{"formula": "AlAs6In5", "sg": "P31m", "case": "neutral In vacancy (V_In) (site 1 of 2), 36-atom supercell", "xc": "HSE06 hybrid DFT", "remark": "doubtful: the run may have ended in a false, metastable or unconverged electronic or spin state", "calculated widest gap near the Fermi level [eV]": 0.411, "net spin moment of the cell [μB]": 1, "largest spin moment on one atom [μB]": 0.239}
{"formula": "SrCa3Sn4O12", "sg": "Pm", "case": "neutral O vacancy (site 3 of 8), 40-atom cell", "xc": "r2SCAN meta-GGA", "calculated widest gap near the Fermi level [eV]": 1.524, "calculated gap between filled and empty levels [eV]": 1.524}
{"formula": "elpasolite-type K2LiFeF6", "sg": "Fm-3m", "case": "neutral Fe vacancy, 40-atom cell", "xc": "DD-RSH-CAM", "calculated widest gap near the Fermi level [eV]": 4.727, "calculated gap between filled and empty levels [eV]": 3.450, "net spin moment of the cell [μB]": 12, "largest spin moment on one atom [μB]": 3.932}
{"formula": "ordered Sc0.75Ga0.25N", "sg": "Cmmm", "case": "Si at the N position (Si_N) (next to 2 Ga and 4 Sc), 6.25% Si-doped", "xc": "HSE06 hybrid DFT", "calculated widest gap near the Fermi level [eV]": 0.287, "calculated gap between filled and empty levels [eV]": 0.000}
{"formula": "ZrSiO4", "sg": "I41/amd", "case": "W substituting for Si, 1 in 6", "experimental value": "undoped ZrSiO4 (body-centred tetragonal, I41/amd): band gap = 6.5 eV (approximate)", "xc": "GW (G0W0@r2SCAN)", "calculated widest gap near the Fermi level [eV]": 3.253, "calculated gap between filled and empty levels [eV]": 2.467}
{"formula": "O6Pd3Zn", "sg": "Cmmm", "xc": "r2SCANh", "calculated widest gap near the Fermi level [eV]": 0.886, "calculated gap between filled and empty levels [eV]": 0.886}
{"formula": "CoLi2S4Sn", "sg": "Pc", "case": "Sb at the Co position (Sb_Co), 1 out of 4", "experimental value": "undoped CoLi2S4Sn (monoclinic, Pc): band gap = 2.42 eV", "xc": "r2SCAN meta-GGA", "calculated widest gap near the Fermi level [eV]": 0.875, "calculated gap between filled and empty levels [eV]": 0.260}
{"formula": "GaAl3PSb3", "sg": "Amm2", "case": "Si substituting for P, 1 in 4", "xc": "DFT-LDA", "calculated widest gap near the Fermi level [eV]": 0.435, "calculated gap between filled and empty levels [eV]": 0.000}
{"formula": "Pb2AlTaO6", "sg": "Fm-3m", "case": "neutral O interstitial, 30-atom cell", "xc": "HSE06 hybrid DFT", "calculated widest gap near the Fermi level [eV]": 3.579, "calculated gap between filled and empty levels [eV]": 3.579}
{"formula": "S2Se6Sn3Ti", "case": "2D form", "xc": "HSEsol", "calculated widest gap near the Fermi level [eV]": 0.739, "calculated gap between filled and empty levels [eV]": 0.739}
{"formula": "I2O7Ti", "sg": "Cmc21", "case": "neutral I vacancy (V_I), 40-atom supercell", "xc": "r2SCAN50", "calculated widest gap near the Fermi level [eV]": 6.188, "calculated gap between filled and empty levels [eV]": 6.188, "net spin moment of the cell [μB]": 1, "largest spin moment on one atom [μB]": 0.423}
{"formula": "KLuW2O8", "sg": "C2/c", "case": "neutral O vacancy (site 3 of 4), 48-atom cell", "xc": "HSE06 hybrid DFT", "calculated widest gap near the Fermi level [eV]": 3.868, "calculated gap between filled and empty levels [eV]": 0.961}